With r2SCAN meta-GGA, we obtain for cleavage on the (110) plane of CaO (space group Fm-3m) (cut between atomic planes 1.69 Å apart, with Ca and O outermost on both sides) an energy per unit area to pull the two half-crystals rigidly apart by 1.4 Å of 2.464 J/m^2, an energy per unit area to pull the two half-crystals rigidly apart by 1.9 Å of 3.030 J/m^2, an energy per unit area to pull the two half-crystals rigidly apart by 2.6 Å of 3.447 J/m^2, an energy per unit area to pull the two half-crystals rigidly apart by 3.6 Å of 3.667 J/m^2 and a decohesion energy for complete rigid separation of 3.749 J/m^2.

Calculations on decohesion between adjacent (101) planes in tetragonal NbAl3 (space group I4/mmm) (tI8 D0₂₂, Al/Al termination, cut between layers 0.87 Å apart) with r2SCAN meta-GGA (remark: r2SCAN probably overstates the clean faces' magnetism) yield an energy per unit area to pull the two half-crystals rigidly apart by 1.05 Å of 2.382 J/m^2, an energy per unit area to pull the two half-crystals rigidly apart by 1.4 Å of 3.140 J/m^2, an energy per unit area to pull the two half-crystals rigidly apart by 1.9 Å of 3.848 J/m^2, an energy per unit area to pull the two half-crystals rigidly apart by 2.6 Å of 4.338 J/m^2, an energy per unit area to pull the two half-crystals rigidly apart by 3.6 Å of 4.595 J/m^2 and a decohesion energy for complete rigid separation of 4.704 J/m^2.

With r2SCAN meta-GGA, we obtain for cleavage on the (01-12) plane of SiC (space group P63mc) (4H polytype, a corrugated cut whose sides interlock by 0.10 Å, with C outermost on one side and Si on the other) (remark: may depend on the slab's thickness) a decohesion energy for complete rigid separation of 8.925 J/m^2.

With r2SCAN meta-GGA, we obtain for cleavage through a sheet of Nb on Mo sites in the (001) plane of MoSi2 (space group I4/mmm) (C11b structure, 2.44 Nb per nm² or 1 per 4 primitive cells of the plane, neutral cell, cut between atomic planes 1.33 Å apart, with Si outermost on both sides) an energy per unit area to pull the two half-crystals rigidly apart by 2.2 Å of 4.631 J/m^2 and a decohesion energy for complete rigid separation of 4.991 J/m^2.